Simulation summary

1. loss of one H atom from adsorbed CH3CHCHCH2 to the Ru(0001) surface, leaving CH2CHCHCH2* and H*: optB88-vdW//rev-vdW-DF2 (remark: not checked against measurements) surface reaction energy ΔE, each adsorbate in its own cell -0.29 eV
2. loss of one H atom from adsorbed CHNH2 to the Mo(321) surface, leaving CNH2* and H*: r2SCAN+rVV10//rev-vdW-DF2 (remark: not checked against measurements) surface reaction energy ΔE, each adsorbate in its own cell -0.88 eV
3. amorphous SiO2 with 4.1 OH/nm², reaction O-[C4H12NSi]* + MoCp2H2 → O-MoH(C5H5)2* + [C4H12NSi]H (MoCp2H2 = bis(cyclopentadienyl)dihydridomolybdenum) at a full inhibitor layer of bis(dimethylamino)dimethylsilane (bound by SiMe2(NMe2)2 + H* → SiC4H12N* + C2H7N; 2.1 per nm²), 1.45 nm² cell: r2SCAN+rVV10 (remark: not checked against measurements; one patch of a glass that a learned potential made; the slab has a lower form) adsorbed-product state energy with respect to the isolated reactants 0.91 eV, reaction energy including product desorption, relative to the separated reactants 1.35 eV
4. Rh(111) with 4.0 Cl per nm² on its terrace, etch step *RhCl + *Cl → RhCl2(g) (the Rh is an adatom, and takes Cl from the terrace), 0.99 nm² cell: RPBE//r2SCAN+rVV10 (remark: not checked against measurements; its electronic state is in doubt; r2SCAN+rVV10's magnetism here may be an artefact) reaction energy with the products still adsorbed -0.30 eV, E(adsorbed product, lowest form found) − E(reactant state) -0.54 eV
5. amorphous HfO2 with 6.7 OH/nm², reaction [C2H2N3]* + Hf(NMe2)4 → NMe2* + [C2H2N3]Hf(NMe2)3* (Hf(NMe2)4 = tetrakis(dimethylamido)hafnium) at a full inhibitor layer of 1,2,4-triazole (bound by triazole + OH* → C2H2N3* + H2O; 4.2 per nm²), 1.19 nm² cell: optB88-vdW//r2SCAN+rVV10 (remark: not checked against measurements; one patch of a glass that a learned potential made) adsorbed-product state energy with respect to the isolated reactants -1.24 eV